Calculated properties

MgNiSi in Pnma, (0 1 0) face, t$_{film}$ = 11.9 Å / HSEsol / computed VBM–CBM gap: 0.00 eV